| Compound | System | Method | Remark | Atoms-in-molecules (AIM) charge on Ir in the ground state [e] | Atoms-in-molecules (AIM) charge on Ir with the core vacancy present and its charge counted [e] |
|---|---|---|---|---|---|
| uncovered (111) face of iridium | surface Ir atom (bonded to H and 9 Ir, and to 2 B of the adsorbate; 0.2 Å above the adsorbate-free surface's top heavy atom) beside reacted B2H6 (split into B2H3 (on Ir) and 3 × H (on Ir)), adsorbate coverage of 0.98 per nm² | r2SCAN on r2SCAN+rVV10 geometries | other products may be lower | -0.20 | -0.34 |